First-principles data

With r²SCAN ΔSCF on r²SCAN+rVV10 geometries, we obtain for an I atom (bonded to Ga of the surface) of reacted SiH2I2 (split into H2ISi (on As) and I (on Ga)) on bare (110) face of GaAs (areal coverage of 0.74 per square nanometer) (remark: its lab check passed, but had no case like this; other products may be lower) a core-level I 3d5/2 binding energy (from the vacuum level of the adsorbate-free surface, calibrated to one measured line) of 623.91 eV.
With PBEsol ΔSCF on r²SCAN+rVV10 geometries, we obtain for an I atom (bonded to Si) of intact adsorbed SiI4 on bare CoSi2(111), ending in a Si-Co-Si trilayer (coverage 0.91 per nm²) (remark: its lab check passed, but had no case like this; at best metastable, as a reacted form is lower; a charge-transfer final state, so the main line may lie higher) a core-level I 3d5/2 binding energy (from the Fermi level, calibrated to one measured line) of 619.49 eV.
Calculations on an I atom (bonded to Hf, and to Zr of the surface; I-Hf 2.93 Å, I-surface Zr 3.20 Å) of intact adsorbed HfI4 on bare monoclinic ZrO2(-111) (coverage 0.75 per nm²) with HSE06 ΔSCF on r²SCAN+rVV10 geometries (remark: its lab check passed, but had no case like this) yield a core-level I 3d5/2 binding energy (from the vacuum level of the adsorbate-free surface, calibrated to one measured line) of 624.05 eV.
Calculations on an I atom (bonded to Hf, and to 2 Co of the surface; one of 3 alike) of intact adsorbed HfI4 on adsorbate-free Co(0001) (areal coverage of 1.19 per square nanometer) with PBEsol ΔSCF on r²SCAN+rVV10 geometries (remark: its lab check passed, but had no case like this) yield a core-level I 3d5/2 binding energy (from the Fermi level, calibrated to one measured line) of 619.96 eV.
Calculations on an I atom (in I2Ti; bonded to Ti, and to Ni of the surface; one of 2 alike) of reacted TiI4 (split into I2Ti (on Ni and Si), I (on Si) and I (on Ni)) on clean NiSi(010) (Pnma setting, b the shortest axis) (areal coverage of 0.89 per square nanometer) with r²SCAN ΔSCF on r²SCAN+rVV10 geometries (remark: its lab check passed, but had no case like this; the thin slab distorts; the surface is metastable, as it has a lower form; other products may be lower) yield a core-level I 3d5/2 binding energy (from the Fermi level, calibrated to one measured line) of 619.15 eV.
Calculations on an I atom (bonded to Si, and to Ru of the surface; one of 3 alike) of intact adsorbed SiI4 on Ru(0001)-p(2×2)-O (θ = 1/4, hcp sites) (areal coverage of 0.99 per square nanometer) with r²SCAN ΔSCF on r²SCAN+rVV10 geometries (remark: its lab check passed, but had no case like this; at best metastable, as a reacted form is lower) yield a core-level I 3d5/2 binding energy (from the Fermi level, calibrated to one measured line) of 619.70 eV.
With PBEsol ΔSCF on r²SCAN+rVV10 geometries, we obtain for an I atom (bonded to 2 Zn of the surface) of reacted SiH2I2 (split into FH2ISi (with F from the slab, with no bond to the surface) and I (on Zn)) on wurtzite ZnO(10-10) fluorinated to 11.9 F/nm² (areal coverage of 0.75 per square nanometer) (remark: its lab check passed, but had no case like this; the surface is metastable, as it has a lower form; other products may be lower) a core-level I 3d5/2 binding energy (from the vacuum level of the adsorbate-free surface, calibrated to one measured line) of 626.51 eV.
Calculations on an I atom (in I2Ti; bonded to Ti; one of 2 alike) of the adsorbed product of the step O-H* + O-TiI3* → (O)2TiI2* + HI (earlier: TiI4 binds at O-H and loses I as HI) on amorphous SiO2 with 4.1 OH groups/nm² (areal coverage of 0.69 per square nanometer) with r²SCAN ΔSCF on r²SCAN+rVV10 geometries (remark: its lab check passed, but had no case like this; one small patch, and a learned potential made the glass; the surface is metastable, as it has a lower form; the product may have lower forms) yield a core-level I 3d5/2 binding energy (from the vacuum level of the adsorbate-free surface, calibrated to one measured line) of 625.60 eV.